Calculated properties

Crystal & Space group & Method & Remark & ScTi5–ScHf5 mixing energy (P-62m endmembers as reference) [meV/atom] \\
\hline
orthorhombic ScHf3Ti2 & Amm2 & AM05 & doubtful: it includes the strain energy of another functional's geometry & 29.85 \\